Simulation summary

gas-phase dissociative electron attachment e⁻ + InMe2(hfac) → InMe2⁻ + hfac, hfac: hexafluoroacetylacetonato
functional: B2GP-PLYP-D3(BJ)//ωB97X-D3(BJ)
remark: not checked against measurements
thermochemical threshold energy at 0 K: 3.41 eV